α-quartz SiO₂ [No. 154], C at the O position complexed with Mg at the Si position, charge 0, C1 symmetry, local vibrational mode: the only one, mainly a stretch of O-C
functional: RPBE at r2SCAN's lattice
remark: its lab check passed, but had no case like this; the ground state's spin is unsure; may lie within the host's longitudinal optical band
mode frequency (harmonic): 1279 cm-1

Si(001)-(2×1):H surface (termination intact outside the sites involved), band of the bend of GeH bonded to Ge and two Si (2 modes per cell) at the reacting site after the step SiH3CH3(g) → SiH2CH3* + H* (at the two atoms of one dimer (bare Ge and bare Ge)), 2.4 nm² supercell
functional: DFT (PBEsol)
remark: the product may have lower forms
mean harmonic wavenumber weighted by IR intensity: 541 cm-1